First-principles data

Within RPBE on r²SCAN geometries, one impact of a neutral 5 eV F atom on amorphous SiO$_{2}$ with 1.4 free OH groups per nm² (incident along the normal, aimed at a point 0.1 Å from the highest Si atom, on a line that passes 1.28 Å from O at the top and 1.96 Å from H 0.1 Å above the top, slab at 0 K) (remark: not checked against measurements; one trajectory, not a mean; a learned potential made the glass) is found to have a lasting energy change (of the relaxed slab holding the F and whatever left it, at rest, over the untouched slab and the free projectile) of -1.10 eV.